Computed values

| Crystal | Symmetry | Method | Result |
|---|---|---|---|
| alpha-SnSe | - | r2SCAN+rVV10 | mean LO-phonon energy ELO 22 meV; static dielectric constant ε0 in the Fröhlich polaron model 30.5 |
| TlInS2 | R-3m | r2SCAN | mean LO-phonon energy ELO 25 meV |